First-principles data

oxygen vacancy in amorphous mixed In–Zn oxide, metal ratio In:Zn = 1:3
functional: r²SCAN
remark: a learned potential made the glass; not checked against measurements; the RPA puts such levels lower in energy; some of its traps are shallow in r2SCAN, and may ionise in a larger cell
inter-sample standard deviation of the +2/0 thermodynamic charge transition level, between the lowest-energy sites of each charge state: 0.19 eV